Computed values

| Crystal | System | Method | Remark | Result |
|---|---|---|---|---|
| amorphous Be$_{0.9}$Si$_{0.1}$O$_{1.1}$ on GaN | - | r2SCAN with hybrid band edges | a learned potential made the glass; this method failed a lab check: barrier for electrons | conduction band offset (CBO, Be$_{0.9}$Si$_{0.1}$O$_{1.1}$ minus GaN) 3.122 eV |
| I4/mmm WSi2(101) on R3c LiTaO3(11-20) | - | r2SCAN+rVV10 with HSE06 band edges | this method failed a lab check: a barrier's change between two metals on one substrate | barrier height Φ$_{Bn}$ 0.96 eV; barrier height Φ$_{Bp}$ 4.28 eV |
| ErSi on CdSe(000-1) | - | r2SCAN with HSE06 band edges | this method failed a lab check: a barrier's change between two contacts on one III–V crystal; this method failed a lab check: a barrier's change between two nitrides or other such compounds on Si or Ge; 4f levels left out | barrier height Φ$_{Bn}$ 0.06 eV; barrier height Φ$_{Bp}$ 1.36 eV |
| Pd$_{3}$B on AlN(0001) | - | r2SCAN with HSE06 band edges | this method failed its lab check | barrier height Φ$_{Bn}$ 2.79 eV; barrier height Φ$_{Bp}$ 2.82 eV |
| P63/mmc Pr(0001) on P63mc AlN(10-10) | - | r2SCAN+rVV10 with HSE06 band edges | this method failed a lab check: a barrier's change between two metals on one substrate; 4f levels left out | barrier height Φ$_{Bn}$ 2.44 eV; barrier height Φ$_{Bp}$ 3.20 eV |
| Fe on AlN(0001) | - | r2SCAN with HSE06 band edges | this method failed its lab check | barrier height Φ$_{Bn}$ 2.76 eV; barrier height Φ$_{Bp}$ 2.85 eV |
| hexagonal Hf(10-10)/orthorhombic AlGaN$_{2}$(010) [wurtzite (10-10)] interface | - | r2SCAN+rVV10 with HSE06 band edges | this method failed a lab check: a barrier's change between two metals on one substrate | barrier height Φ$_{Bn}$ 1.99 eV; barrier height Φ$_{Bp}$ 2.40 eV |
| Ti$_{3}$Pt on AlGaN$_{2}$(10-10) | - | r2SCAN with HSE06 band edges | this method failed its lab check | barrier height Φ$_{Bn}$ 1.15 eV; barrier height Φ$_{Bp}$ 3.04 eV |
| CsCl-type VTc(110)/cubic ZnGa$_{2}$O$_{4}$(110) interface | - | r2SCAN+rVV10 with HSE06 band edges | this method failed a lab check: a barrier's change between two metals on one substrate | barrier height Φ$_{Bn}$ 1.13 eV; barrier height Φ$_{Bp}$ 3.29 eV |
| Cr3Si on O-terminated diamond(001) | - | r2SCAN with HSE06 band edges | this method failed its lab check | barrier height Φ$_{Bn}$ 3.30 eV; barrier height Φ$_{Bp}$ 2.00 eV |
| tetragonal Ta$_{2}$Ni(110)/monoclinic In$_{2}$Ge$_{2}$O$_{7}$(010) interface | - | r2SCAN+rVV10 with HSE06 band edges | this method failed a lab check: a barrier's change between two metals on one substrate | barrier height Φ$_{Bn}$ 0.01 eV; barrier height Φ$_{Bp}$ 3.87 eV |
| SrSi on β-Ga2O3(100) | - | r2SCAN with HSE06 band edges | this method failed its lab check | barrier height Φ$_{Bn}$ -0.09 eV; barrier height Φ$_{Bp}$ 4.28 eV |
| Pb(001)/Mg$_{2}$SiO$_{4}$(100) | - | r2SCAN+rVV10 with HSE06 band edges | - | barrier height Φ$_{Bn}$ 3.56 eV |
| tetragonal HfSiS(001)/tetragonal LaCuOS(001) interface | - | r2SCAN+rVV10 with HSE06 band edges | this method failed a lab check: a barrier's change between two metals on one substrate | barrier height Φ$_{Bn}$ 2.28 eV; barrier height Φ$_{Bp}$ 0.57 eV |
| tetragonal Ti$_{5}$Si$_{4}$(100)/InSe(0001) (P-6m2) interface | - | r2SCAN+rVV10 with HSE06 band edges | this method failed a lab check: a barrier's change between two metals on one substrate | barrier height Φ$_{Bn}$ 0.62 eV; barrier height Φ$_{Bp}$ 0.48 eV |
| tetragonal CoPt(101)/orthorhombic KO(110) interface | - | r2SCAN+rVV10 with HSE06 band edges | this method failed a lab check: a barrier's change between two metals on one substrate | barrier height Φ$_{Bn}$ 2.28 eV; barrier height Φ$_{Bp}$ 1.96 eV |
| amorphous Nb$_{0.9}$Hf$_{0.1}$O$_{2.45}$ on 4H-SiC | - | r2SCAN with hybrid band edges | a learned potential made the glass; this method failed a lab check: barrier for electrons | conduction band offset (CBO, Nb$_{0.9}$Hf$_{0.1}$O$_{2.45}$ minus 4H-SiC) -0.359 eV |
| PtBi on ZnO(10-10) | - | r2SCAN with HSE06 band edges | this method failed its lab check | barrier height Φ$_{Bn}$ 0.05 eV; barrier height Φ$_{Bp}$ 2.44 eV |
| TiPt$_{3}$ on GaN(0001) | - | r2SCAN with HSE06 band edges | this method failed its lab check | barrier height Φ$_{Bn}$ 0.71 eV; barrier height Φ$_{Bp}$ 2.45 eV |
| monolayer TiS3 on NiAl(110) | - | r2SCAN+rVV10 with HSE06 band edges | this method failed a lab check: a barrier's change between two contacts, against spectra | barrier height Φ$_{Bn}$ 0.131 eV; barrier height Φ$_{Bp}$ 0.985 eV |
| Sn(100)/BaWO$_{4}$(001) | - | r2SCAN+rVV10 with HSE06 band edges | - | barrier height Φ$_{Bn}$ 2.39 eV |
| AuZn on 4H-SiC(000-1) | - | r2SCAN with HSE06 band edges | this method failed its lab check | barrier height Φ$_{Bn}$ 2.70 eV; barrier height Φ$_{Bp}$ 0.44 eV |
| Sb substituting for Ge at the NiGe(001)/Ge(001) interface | 1.03×10¹⁴ cm⁻² | r²SCAN | the Fermi level reaches a band edge; an idealized interface; this method failed its lab check | electron Schottky barrier height 0.37 eV; φ$_{B}$,p -0.02 eV |
| S segregated on the Si site at the C49-TiSi$_{2}$(021)/Si(110) contact interface | 1.19×10¹⁴ cm⁻² | HSE | another sort of site lies lower; an idealized interface; the same calculation in r2SCAN failed its lab check | electron Schottky barrier height 0.55 eV; φ$_{B}$,p 0.60 eV |